Simulation summary

gas-phase dissociative electron attachment e⁻ + Y(NEtMe)2(OH) → Y(NEtMe)(OH)⁻ + NEtMe by B2GP-PLYP-D3(BJ)//ωB97X-D3(BJ) (remark: not checked against measurements) → minimum energy thermochemically required for the reaction at 0 K 2.84 eV
Ag/Ti(0001) (single adatom, 3% biaxial compression) by transition-state theory on r²SCAN+rVV10 (remark: not checked against measurements; a barrier under about 0.01 eV isn't resolved; the clean slab's structure differs between functionals; the prefactor is assumed, and may be tenfold off; only a scale, as the barrier is under 3 kT) → jump rate per path along the easiest diffusion direction at 25 °C 4.7e+12 s⁻¹, jump rate per path along the easiest diffusion direction at 100 °C 6.3e+12 s⁻¹, jump rate per path along the easiest diffusion direction at 250 °C 9.3e+12 s⁻¹, jump rate per path along the easiest diffusion direction at 400 °C 1.2e+13 s⁻¹
hydroxylated monoclinic HfO2(-111), with 2.3 terminal OH and 2.3 bridging OH per nm², reaction O-H* + SiH2(NHtBu)2 → O-SiH2(NHtBu)* + tBuNH2 (first ligand exchange), 1.31 nm² cell by r²SCAN+rVV10 (remark: the saddle may be that of another motion) → zero-point correction to ETS − E(separated reactants) 0.08 eV
manganese cluster (n = 6) on a monolayer MoSe2 support, minimum-energy configuration found, non-reacted with the surface by HSE06+D3(BJ)//r²SCAN+rVV10 (remark: the same calculation in r2SCAN+rVV10 missed its lab check; rests on an intact structure that is metastable against reacting with the surface; the program warned about an electronic state; its magnetic state differs between methods) → fragmentation energy into adsorbed clusters of 4 and 2 atoms 1.23 eV
a Si vacancy near the interface of Si4O5N2 on Si(001), 3.4 Å into the Si from interface 1, at a site bonded to 4 Si by HSE06 (remark: one site in one model; one charge is only metastable; the defect moves or rebonds away from this site; a nearby site is lower; a lower state of another sort isn't counted; not converged with the cell's size; this method missed its lab check; includes rebonding) → charge transition level above the Si VBM for -3 → -2, at the fixed geometry of the initial charge state 1.40 eV, mass-weighted distortion ΔQ (-2/-3) 11.1 amu^½ Å
gaseous MoCp(CO), name: carbonyl(cyclopentadienyl)molybdenum by G0W0@ωB97X-D3(BJ)//ωB97X-D3(BJ) (remark: not checked against measurements; a ground state's spin is unsure) → vertical ionization energy from occupied level 13 (counted from the HOMO, degenerate levels as one) 14.0 eV, vertical ionization energy from occupied level 14 (counted from the HOMO, degenerate levels as one) 17.1 eV, vertical ionization energy from occupied level 15 (counted from the HOMO, degenerate levels as one) 17.7 eV, vertical ionization energy from occupied level 16 (counted from the HOMO, degenerate levels as one) 18.2 eV, vertical ionization energy from occupied level 17 (counted from the HOMO, degenerate levels as one) 22.7 eV, vertical ionization energy from occupied level 18 (counted from the HOMO, degenerate levels as one) 26.9 eV
Be-doped cubic BN (F-43m) with 6.25% of the B sites substituted (5.3×10²¹ cm⁻³), periodic dopants in charge state q = 0, undoped lattice parameters from r2SCAN, w/o SOC by HSE06 on r²SCAN geometries (remark: this method missed its lab check) → hole conductivity effective mass 0.752 m0, ωp (unscreened) 3.12 eV
loss of one I atom from adsorbed Al(CH2CHCH2)I to the surface, forming Al(CH2CHCH2)* and I*, on Al-terminated Ni2Al3(10-11) by harmonic transition-state theory on rev-vdW-DF2 (remark: this method missed its lab check on barriers) → log10 of the rate constant of the forward reaction in s⁻¹ at 200 °C 10.6, log10 of the rate constant of the forward reaction in s⁻¹ at 300 °C 10.9, log10 of the rate constant of the forward reaction in s⁻¹ at 400 °C 11.1, common logarithm of the rate constant of the back reaction in s⁻¹ per site, at 300 °C and unit coverages 10.2
ordered Hf0.5Zr0.5O2 [No. 7], Al–H defect pair (Al_Zr–H_i), total spin moment of 1 μB in the +1 charge state and 0 μB in the 0 charge state by HSE06 (remark: the same atoms are lower as another defect; such barriers missed their lab check, and real ones can be far lower) → ΔEb for electron capture, q = +1 (classical, from potential energy curves along the configuration coordinate) 1.51 eV
initially clean m-WO3(001) after O → 2 Cl exchange at 0.9 O sites per nm², removal of one surface atom as WO2Cl2(g), surface area of 1.08 nm² per cell by RPBE//r²SCAN+rVV10 (remark: not checked against measurements; an upper bound) → ΔE_removal at the most favorable site found, with any ligands drawn from the surface 0.92 eV
β-Ga2O3(010), fluorinated to 2.9 nm⁻² terminal and 8.7 nm⁻² bridging F, surface Ga atom (bonded to 3 F and 3 O; 1.5 Å below the adsorbate-free surface's top heavy atom) beside reacted HfCl4 (split into Cl3Hf (on F and Ga) and Cl (on Ga)), θ = 0.73 nm⁻² by PBEsol ΔSCF on r²SCAN+rVV10 geometries (remark: its lab check passed, but had no case like this; the surface is metastable, as it has a lower form; its calibration, in a metal, may not carry over; other products may be lower) → Ga 2p3/2 BE (vs. E_vac of the adsorbate-free surface, one-point calibration to experiment) 1124.12 eV
hydroxylated m-ZrO2(001) at a bridging OH coverage of 7.5 nm⁻², N atom (in C6H16HfN2; bonded to 2 C and Hf, and to Zr of the surface) of the adsorbed product of the step O-H* + O-Hf(NEtMe)3* → (O)2Hf(NEtMe)2* + HNEtMe (earlier: Hf(NEtMe)4 binds at O-H and loses NEtMe as HNEtMe), θ = 0.93 nm⁻² by r²SCAN ΔSCF on r²SCAN+rVV10 geometries (remark: its lab check passed, but had no case like this; the product may have lower forms) → N 1s BE (vs. E_vac of the adsorbate-free surface, one-point calibration to experiment) 402.67 eV